Calculated properties

Within DD-PBE0 on HSE06 geometries, the In_Si-Cr_i complex in diamond cubic silicon (charge +1, spin 2, about Cs symmetry, nucleus: Si with 3 Si at 2.34 to 2.36 Å, 1 In at 2.67 Å and 1 Cr at 2.71 Å, 2.71 Å from the atom with the most spin, mean of 2 alike) (remark: the isotropic part lacks core polarization) is found to have an isotropic ²⁹Si hyperfine coupling a of 7.04 MHz and an axial ²⁹Si hyperfine coupling b (A∥ = a + 2b) of 2.57 MHz.
dissociation of adsorbed COH into CO* and H* on Al-terminated Ni2Al3(10-11) was studied in harmonic transition-state theory on RPBE//rev-vdW-DF2, where its log10 of the forward rate constant in s⁻¹ (200 °C) equals -1.4, its log10 of the forward rate constant in s⁻¹ (300 °C) equals 1.0, its log10 of the forward rate constant in s⁻¹ (400 °C) equals 2.6 and its log10 of the backward rate constant in s⁻¹ (300 °C, per site at unit coverages) equals -3.1.
Within transition-state theory on rev-vdW-DF2//r²SCAN+rVV10, the etch step (*O)2SiF2 + HF(g) + HF(g) → (*O)SiF3 + *OH + HF(g) (HF breaking the Si-O back bond, with a second HF as the proton's relay; once the site has reacted with 1 HF) on amorphous SiO2 with 1.4 free OH per nm² (at the Si that starts bonded to F at 1.58, F at 1.58, O at 1.59 and O at 1.61 Å, whose 1.59 Å bond breaks, 1.45 nm² cell) (remark: r2SCAN+rVV10 missed its lab check on barriers; one patch of a glass that a learned potential made; one site of one small amorphous model; other bonds change too; the surface is metastable, as it has a lower form) is found to have a log10 of the rate constant of crossing the barrier in s⁻¹ (from the adsorbed state, 25 °C) of -6.4, a log10 of the rate constant of crossing the barrier in s⁻¹ (from the adsorbed state, 250 °C) of 1.0 and a log10 of the rate constant of crossing the barrier in s⁻¹ (from the adsorbed state, 600 °C) of 4.9.
substitutional Li on the Ti site in amorphous TiSi (averaged over sites) was studied in PBEsol on r²SCAN geometries (remark: not checked against measurements; a learned potential made the glass; sites were chosen for an easy hop of the host's atom), where its binding energy to a neighbouring Ti vacancy (positive if they attract) equals -0.05 eV and its barrier to hop into a neighbouring Ti vacancy equals 0.31 eV.
interstitial oxygen near the interface between amorphous Al2O3 and the underlying amorphous InGaZn4O7 (0.7 Å into the amorphous Al2O3 from interface 1, bonded to 1 Al + 3 Zn at charge +1, bonded to 1 Al + 1 Ga + 1 Zn at charge -2) was studied in HISS (remark: one site in one model; the defect moves or rebonds away from this site; not converged with the cell's size; its depth differs with its charge; the same calculation in HSE06 missed its lab check), where its effective correlation energy U (charge 0) equals 0.73 eV.
Within HSE06, the Cl_O-Hf_Al complex in α-alumina in No. 167 (defect charge +1, electron spin 1/2, point symmetry ~C1) is found to have a net spin on all the Al atoms of 0.05 electrons, a net spin on all the Cl atoms of 0.06 electrons, a net spin on all the Hf atoms of 0.63 electrons and a net spin on all the O atoms of 0.26 electrons.
Within r2SCAN, Si3Ge (P-4m2) doped with nitrogen to 1.9×10²⁰ cm⁻³ (0.521% of the silicon sites) (ordered alloy, periodic charge-neutral dopants, site bordering 4 Si, lattice of the undoped alloy from r2SCAN, site point group m, no spin-orbit coupling) (remark: not checked against measurements) is found to have a shift of the valence band edge on doping (aligned at the host's cores) of -0.004 eV, a spectral weight kept by the valence band edge of 93 %, a share of the valence band edge on N of 0.5 %, a spin splitting of the valence band edge (minority minus majority) of -0.013 eV, a shift of the conduction band edge on doping (aligned at the host's cores) of 0.005 eV and a spectral weight kept by the conduction band edge of 99 %.
Within HSE06 (relaxed in HSE06), interstitial H in amorphous In-Sn oxide (In:Sn = 5:1) (155-atom sample no. 5, Fermi level at the conduction band minimum, against ½H2) (remark: a learned potential made the glass; the activation energy is too high, to judge by measurements on In-Ga-Zn oxides) is found to have a lowest formation energy plus long-range migration barrier (charge +1) of -0.25 eV.
Within CCSD(T)//ωB97X-D3(BJ), the reaction Si2Br6(g) + e⁻ → SiBr3SiBr2⁻(g) + Br(g) (parent molecule: hexabromodisilane) (remark: not checked against measurements) is found to have a thermochemical threshold energy at 0 K of 0.42 eV.
Within rev-vdW-DF2, Nb substituting for one Ni atom 2.0 Å beneath the (111) surface of ferromagnetic Ni (remark: this method missed its lab check on pure metals) is found to have a substitution energy (Nb taken from solid Nb, Ni returned to ferromagnetic solid Ni) of -1.06 eV and a segregation energy (from the like site 4.0 Å deep, negative if this site is favored) of -0.31 eV.
Within LAK on r²SCAN geometries, an O atom (bonded to 1 In, 2 Ga and 1 Zn; 3.62 Å from the defect) at an O vacancy holding one H (charge +1; as H on metal; the missing O was bonded to 2 Ga and 1 Zn; nearest metals Ga at 1.7 Å, Ga at 2.2 Å, Zn at 2.7 Å, Ga at 2.9 Å and Ga at 3.5 Å) in amorphous mixed oxide of indium, gallium and zinc in the atomic proportions 1:4:1 (remark: such values missed their lab check; a learned potential made the glass) is found to have a quadrupole coupling C_Q of ¹⁷O of 4.81 MHz.
Within DD-PBE0 on HSE06 geometries, the Ca_Y-Hf_Y complex in cubic yttrium oxide in No. 206 (charge +1, spin 1/2, on the Y site with 6 O at a mean 2.28 Å and the Y site with 6 O at a mean 2.28 Å, about C1 symmetry, nucleus: O with 4 Y at 2.25 to 2.33 Å, 2.85 Å from the atom with the most spin) is found to have an isotropic ¹⁷O hyperfine coupling a of -7.07 MHz, an axial ¹⁷O hyperfine coupling b (A∥ = a + 2b) of -9.45 MHz and a net spin on the atom (in its Voronoi cell) of 0.053 electrons.
interstitial H near the interface of GeO2 on Ge(001) (0.1 Å into the Ge from interface 2, bonded to 1 O at charge +1, bonded to 1 O at charge -1) was studied in HSE06 (remark: one site in one model; the H stays a proton, with its electrons on the stack's own atoms), where its net spin moment (charge state -1) equals 0.00 μB, its length of the H atom's shortest bond, to O (charge state -1) equals 0.978 Å and its intrinsic atomic orbital (IAO) charge of the H atom (charge state -1) equals 0.38 e.
Within rev-vdW-DF2//r²SCAN+rVV10, the reaction B2H6 → H* + B2H5* (dissociative adsorption) on bare Mo(110) surface (1.12 nm² slab cell) (remark: not checked against measurements) is found to have an adsorption energy before reaction (negative if bound) of -1.10 eV and a reaction energy (from the separated reactants to the product) of -1.84 eV.
barium-doped Hf0.5Zr0.5O2 in the polar Pca2_1 phase, Ba on 6.25% of cation sites with compensating V_O on 3.12% of O sites (on a (001) polar-phase template at +2% epitaxial strain, in its own energetically favored orientation, one Hf15Zr15Ba2O62 quasirandom configuration) was studied in HSE06 on r²SCAN+rVV10 geometries (remark: not checked against measurements), where its energy relative to the polar Pca21 film equals -13.7 meV per formula unit.
Within PBEsol ΔSCF on r²SCAN+rVV10 geometries, a Cl atom (bonded to Zr; accepting an H bond from N; one of 4 alike) of intact adsorbed ZrCl4 on TiN(111), with a full layer of NH in the places of the next N (coverage 1.08 per nm²) (remark: its lab check passed, but had no case like this; an idealized termination) is found to have a core-level Cl 2p3/2 binding energy (from the Fermi level, calibrated to one measured line) of 197.96 eV.
Within LAK on r²SCAN geometries, an O atom (bonded to 2 In and 1 Ga; 2.66 Å from the defect) at interstitial H (charge -1; as H on metal; nearest metals Zn at 1.6 Å, In at 2.4 Å, Ga at 2.9 Å, In at 3.0 Å and In at 3.0 Å) in amorphous mixed oxide of indium, gallium and zinc in the atomic proportions 4:1:1 (remark: such values missed their lab check; a learned potential made the glass; usually not the lowest form at this charge; the sign means little, as η is near 1) is found to have a quadrupole coupling C_Q of ¹⁷O of 3.82 MHz.
Sn5Cu6 in No. 15 (η′-phase structure, axes b < c < a, β = 98°, in shear on (100) along [010], other stresses relaxed) was studied in r2SCAN (remark: not checked against measurements; earlier instabilities weren't tested), where its engineering shear strain at the peak stress equals 19 %.
A Cl atom (bonded to Cl, and to Hf of the surface) of intact adsorbed Cl2 on bare, unpassivated (001) surface of the monoclinic polymorph of HfO2 (areal coverage of 0.95 per square nanometer) was studied in r²SCAN on r²SCAN+rVV10 geometries (remark: the surface is metastable, as it has a lower form; partly dissociated, with a bond stretched by over 18%; at best metastable, as a reacted form is lower; a bond of the surface opens), where its Bader charge of Cl (ground state) equals -0.41 e, its Bader charge of Cl (with the core hole, counting its charge) equals 0.13 e and its adsorbate's gain of Bader electrons with the core hole (which overstates the charge transfer) equals 0.41.
Within PBEsol, perovskite-type BaTiO3 in which lanthanum replaces 4 of the barium atoms and aluminum replaces 4 of the titanium atoms in 8 formula units (SQS (one configuration), zero-stress relaxation, monoclinic Cc, pseudocubic a ≤ b ≤ c, single domain at 0 K, constant strain (clamped)) (remark: the same calculation in r2SCAN+rVV10 missed its lab check; a very soft mode makes the permittivity uncertain along one axis) is found to have a lowest principal static permittivity of 58.9, a middle principal static permittivity of 68.6 and a highest principal static permittivity of 117.
Within ωB97M-V/SMD//B3LYP-D4, the second transition state in the aqueous cleavage of the Si-O bond of Si(OH)3-OGe(OH)3 (a cluster model of SiGe's oxide) by HO2⁻ (keeping its O-O bond) (3 further explicit waters, etchant at 1 mol/L, associative path; at this point: Si-O breaks) is found to have a Si-O Wiberg bond order (bond to the leaving group) of 0.23, an intrinsic atomic orbital charge on the central Si of 1.88 e and an intrinsic atomic orbital charge on the leaving O of -0.99 e.
An O atom (bonded to 2 In and 1 Ga; 3.51 Å from the defect) at interstitial H (charge +1; as a hydroxyl; nearest metals In at 2.7 Å, Zn at 2.9 Å, In at 3.0 Å, Zn at 3.0 Å and In at 3.0 Å) in amorphous In-Ga-Zn oxide (In:Ga:Zn = 2:2:1) was studied in r2SCAN (remark: such values missed their lab check; a learned potential made the glass; includes a lasting rearrangement of the glass), where its quadrupole coupling C_Q of ¹⁷O equals 5.00 MHz and its field-gradient asymmetry η equals 0.15.
Within LAK on r²SCAN geometries, 4H-SiC:Tl (P63mc, [Tl] = 1.3×10²¹ cm⁻³, 2.78% of C sites) (uncharged dopants in a regular array, each on a hexagonal site next to 4 silicon atoms, r2SCAN lattice as before doping, 3m symmetry at the dopant, SOC ignored) (remark: not checked against measurements; another form is close in energy, and other methods may prefer it; one dopant per cell can't show mixed charge states) is found to have a number of free carriers per dopant in the host's bands of 0.00.
the oxidation by aqueous H2O2 plus HCl of the Si-Si back bond of Si(OH)2-Si on an edge of an H-capped Si10 cluster ((100) model) (3 extra waters included explicitly, relative to the preassociated etchant at 1 M, multistep oxidation path) was studied in LC-ωPBE-D3(BJ)/SMD//B3LYP-D4 (remark: this method missed its lab check), where its Gibbs energy of the reactant complex relative to the separated reactants (25 °C) equals 10.2 kJ/mol, its Gibbs energy of the first transition state relative to the separated reactants (Si-O forms and H transfer, 25 °C) equals 55.4 kJ/mol, its Gibbs energy of the first intermediate relative to the separated reactants (adduct, 25 °C) equals 50.2 kJ/mol, its Gibbs energy of the second intermediate relative to the separated reactants (adduct, 25 °C) equals 61.9 kJ/mol, its Gibbs energy of the third transition state relative to the separated reactants (Si-O forms, Si-Si breaks, O-O breaks and H transfer, 25 °C) equals 115.8 kJ/mol and its Gibbs energy of the product complex relative to the separated reactants (25 °C) equals -501.7 kJ/mol.